First-principles data

The C–C complex (C_N–C_N) in β-Si₃N₄ (charge -1, spin 1/2, on the N site with 3 Si at a mean 1.73 Å and the N site with 3 Si at a mean 1.73 Å, about C3h symmetry, nucleus: N with 3 Si at 1.73 to 1.76 Å, 2.94 Å from the atom with the most spin, mean of 6 alike) was studied in HSE06 (remark: this charge is never the stable one), where its net p spin on the atom (in its PAW sphere) equals 0.004 electrons.

Within HSE06, a missing Ga atom in InGaZnO₄ (space group P2/m) (Ga and Zn ordered in rows, charge -2, spin 1/2, about Cs symmetry, nucleus: O with 3 In at 2.09 to 2.10 Å, 3.22 Å from the atom with the most spin) (remark: this charge is never the stable one; a lower, rearranged state exists; the state is in doubt) is found to have a net p spin on the atom (in its PAW sphere) of 0.018 electrons.

Within HSE06, Cu on the Ti site in rutile TiO₂ (charge -2, spin 1/2, about C2h symmetry, nucleus: O with 2 Ti at 1.82 to 1.91 Å and 1 Cu at 2.10 Å, 2.1 Å from the atom with the most spin, mean of 2 alike) is found to have a net p spin on the atom (in its PAW sphere) of 0.029 electrons.

The vacancy–vacancy complex (v_O–v_Zr) in baddeleyite (ZrO₂) (charge -1, spin 1/2, on the O site with 3 Zr at a mean 2.09 Å, about C1 symmetry, nucleus: O with 2 Zr at 2.15 to 2.22 Å, with the most spin) was studied in HSE06 (remark: this charge is never the stable one), where its net p spin on the atom (in its PAW sphere) equals 0.707 electrons.

Ni on the Ga site in wurtzite GaN (charge -1, spin 1, about C1 symmetry, nucleus: N with 3 Ga at 1.91 Å and 1 Ni at 2.02 Å, 2.02 Å from the atom with the most spin) was studied in HSE06, where its net p spin on the atom (in its PAW sphere) equals 0.039 electrons.

Within HSE06, the O–O complex (Oᵢ–Oᵢ) in m-HfO₂ (charge +1, spin 1/2, about C1 symmetry, nucleus: O with 1 O at 1.37 Å and 3 Hf at 2.18 to 2.35 Å, 1.37 Å from the atom with the most spin) is found to have a net p spin on the atom (in its PAW sphere) of 0.106 electrons.

Within HSE06, Mg on the Ga site in beta-Ga₂O₃ (space group C2/m) (charge 0, spin 1/2, on the Ga site with 6 O at a mean 2.00 Å, about C1 symmetry, nucleus: O with 2 Ga at 1.92 to 2.09 Å and 1 Mg at 2.15 Å, with the most spin) is found to have a net p spin on the atom (in its PAW sphere) of 0.696 electrons.

As on the O site in wurtzite ZnO (charge +1, spin 1, about C1 symmetry, nucleus: O with 4 Zn at 1.93 to 2.00 Å, 3.26 Å from the atom with the most spin, mean of 3 alike) was studied in HSE06, where its net p spin on the atom (in its PAW sphere) equals 0.045 electrons.

Within HSE06, the Sn–vacancy complex (Sn_Si–v_O) in alpha-quartz SiO₂ (space group P3₂21) (charge -1, spin 1/2, about C1 symmetry, nucleus: O with 2 Si at 1.60 to 1.64 Å, 3.5 Å from the atom with the most spin) is found to have a net p spin on the atom (in its PAW sphere) of 0.007 electrons.

Within HSE06, the Cl–H complex (Cl_O–Hᵢ) in alpha-Al₂O₃ (charge +1, spin 1/2, about C1 symmetry, nucleus: O with 4 Al at 1.78 to 1.97 Å, 2.09 Å from the atom with the most spin) (remark: this charge is never the stable one) is found to have a net p spin on the atom (in its PAW sphere) of 0.041 electrons.

Within HSE06, Ti on the Si site in sinoite (Si₂N₂O) (charge -2, spin 1, about C1 symmetry, nucleus: O with 1 Si at 1.57 Å and 1 Ti at 1.91 Å, 1.91 Å from the atom with the most spin) (remark: this charge is never the stable one; the ground state is unsure) is found to have a net p spin on the atom (in its PAW sphere) of -0.006 electrons.

The O–O complex (O_C–Oᵢ) in 4H-SiC (space group P6₃mc) (4H polytype, charge +1, spin 1/2, on the hexagonal site of C, about Cs symmetry, nucleus: O with 3 Si at 1.75 to 1.80 Å, part of the defect, 2.75 Å from the atom with the most spin) was studied in HSE06 (remark: this charge is never the stable one), where its net p spin on the atom (in its PAW sphere) equals 0.029 electrons.